Calculated properties

r2SCAN+D3(BJ) run on PdP2S6 in C2, sheet, 3 layers finished: theoretical direct gap E_g,dir = 0.972 eV
HSE06 run on Hg2As3Br in C2/c, #15 finished: theoretical direct gap E_g,dir = 1.789 eV
r2SCAN+rVV10 run on Cs2SnHg2Te4 in C2/m, (010) surface, 9.4 Å film finished: theoretical direct gap E_g,dir = 0.931 eV
HSE12 run on ordered Hf0.5Ti0.5S2 in P2_1, #4, (100) slab, 5.8 Å thick film finished: theoretical direct gap E_g,dir = 1.111 eV
PBEsol run on SrZnBiH in P3m1, #156, (11-20) slab, 13.5 Å thick film finished: theoretical direct gap E_g,dir = 1.267 eV
r2SCAN run on HgAs2 in P-3m1, #164, (11-20) slab, 7.4 Å thick film finished: theoretical direct gap E_g,dir = 0.908 eV
HSE12s run on vacancy-ordered double perovskite Cs2HfBr6 in Fm-3m, (111) surface, 6.2 Å film finished: theoretical direct gap E_g,dir = 4.753 eV
HSE06 run on BaCuAs in I4_1md, #109, (110) slab, 4.7 Å thick film finished: theoretical direct gap E_g,dir = 0.876 eV
HSE06 run on Cs2PdSb2 in Cmcm, (010) surface, 22.6 Å film finished: theoretical direct gap E_g,dir = 1.587 eV
PBEsol run on Cd3ZnS3Te in Cm, #8, (010) slab, 8.3 Å thick film finished: theoretical direct gap E_g,dir = 1.798 eV
HSEsol run on InAlBP3 in Imm2, #44, (010) slab, 7.4 Å thick film finished: theoretical direct gap E_g,dir = 1.200 eV
HISS+SOC run on BiAlO3, (001) thin film, ~10 Å thick, indexed on the ordered crystal's axes, outermost Bi replaced by La finished: theoretical direct gap E_g,dir = 4.435 eV